First-principles data

## ruthenium (Ru) [P6<sub>3</sub>/mmc, No. 194], defect pair of copper and off-center chlorine, each replacing one ruthenium atom,, 96-atom host supercell
PBEsol on rescaled r2SCAN geometries results
remark: the same calculation in r2SCAN missed its lab check on indium's pairs in Cu and Ag; may include binding to the vacancy beside Cl
binding energy (most stable structure identified, positive for attraction and negative for repulsion): 0.382 eV

## molybdenum (Mo) [Im-3m, No. 229], pair of an off-centre F in a vacant Mo site and a substitutional S on the Mo site, 108-site supercell, pair separation 5.00 Å, lattice-site separation 4.46 Å, no common host neighbors, F coordinated by 5 Mo
RPBE on rescaled r2SCAN geometries results
remark: the same calculation in r2SCAN missed its lab check on indium's pairs in Cu and Ag; may include binding to the vacancy beside F
binding energy E<sub>b</sub> (positive values indicate an attractive interaction): -0.032 eV

## one Br atom on free-standing graphene with a four-atom hole (one C and its three neighbours)
r2SCAN+rVV10 results
remark: barely checked against measurements
adsorption energy E<sub>ads</sub> at the most favourable site (referenced to the free atom, positive means bound): 1.31 eV
deepest-site energy with respect to half a Br<sub>2</sub> molecule: -0.15 eV
change in adsorption energy from the pristine sheet to the deepest site, negative if more strongly bound: -0.57 eV

## copper (Cu) [Fm-3m, No. 225], Zr_Cu–F_Cu defect pair, 108-atom host supercell
RPBE on rescaled r2SCAN geometries results
remark: the same calculation in r2SCAN missed its lab check on indium's pairs in Cu and Ag; the interaction reaches far, so further shells and periodic images may matter
binding energy (most stable structure identified, positive for attraction and negative for repulsion): 0.935 eV

## rhodium metal (Rh) [Fm-3m, No. 225], interstitial-interstitial H–N complex, 108-site supercell, H–N distance 4.66 Å, no shared host neighbors, H coordinated by 6 Rh and N by 6 Rh
PBEsol on rescaled r2SCAN geometries results
remark: not checked against measurements
binding energy E<sub>b</sub> (positive values indicate an attractive interaction): -0.016 eV

## iridium (Ir) [Fm-3m, No. 225], defect pair of aluminum and off-center fluorine, each replacing one iridium atom,, 108-site supercell, pair separation 4.41 Å, lattice-site separation 4.72 Å, 1 common host neighbor, F coordinated by 3 Ir
PBEsol on rescaled r2SCAN geometries results
remark: the same calculation in r2SCAN missed its lab check on indium's pairs in Cu and Ag; may include binding to the vacancy beside F
binding energy E<sub>b</sub> (positive values indicate an attractive interaction): 0.042 eV

## NiSi [Pnma], C-O pair (C off-centre on a vacant Ni site and O off-centre on a vacant Ni site), MnP type structure, 96-site supercell, 3.21 Å apart, on lattice sites 3.34 Å apart, sharing 1 host neighbour, C beside 4 Si and 1 Ni, O beside 3 Si
RPBE on rescaled r2SCAN geometries results
remark: not checked against measurements; may include binding to the vacancies beside the guests; the interaction reaches far, so further shells and periodic images may matter
binding energy E<sub>b</sub> (positive values indicate an attractive interaction): -0.198 eV